Simulation summary

Crystal; Symmetry; System; Functional; Remark; Result
NdAg₂Si₂; I4/mmm; -; DFT (r2SCAN); -; "free-carrier plasma frequency 4.4 eV; root mean square electron velocity on the Fermi surface 0.82 ×10⁶ m/s; N(E_F) for both spins 0.21 per eV per atom; λ 0.22; electron-phonon coupling parameter for transport 0.22; phonon energy ħω where cumulative λ_tr(ω) reaches λ_tr/2 14 meV"
FeRh2Se4; C2/m; -; DFT (r2SCAN); -; "percentage change in lattice constant a for a volume change of 1% 0.56; percent change in lattice parameter b per 1% change in volume 0.14; per cent change in c-axis length for a unit-cell volume change of 1 per cent 0.25"
calcium pyrovanadate; C2/m; -; DFT (r2SCAN); -; "ε_∞ 3.49; ionic dielectric constant ε_ion 5.45; index of refraction 1.87; birefringence 0.088; sub-bandgap reflectance 0.092; clamped-ion polarisability 17.5 Å³ per formula unit"
PbCuAsO4; P-1; -; DFT (r2SCAN); -; static dielectric constant 12.9
YAl₂N₃; Cmc2₁; -; DFT (r2SCAN); -; "rms vibrational amplitude of yttrium along a single axis at T = 0 K 0.037 Å; rms vibrational amplitude of aluminum along a single axis at T = 0 K 0.042 Å; rms vibrational amplitude of nitrogen along a single axis at T = 0 K 0.052 Å"
Sr₂InF₇; P2₁/c; T/K = 300; DFT (r2SCAN); -; "ω at 50% κ_ph accumulation (100 nm grains) 52 cm-1; ω at 90% κ_ph accumulation (100 nm grains) 173 cm-1"
Ga4GeSb2Se; I-42m; -; r2SCAN and r2SCAN+rVV10; -; static dielectric constant 17.2
Tl₂Ti₄O₉; C2/m; -; DFT (r2SCAN); has imaginary modes; maximum polar-mode LO frequency ω_LO 922 cm-1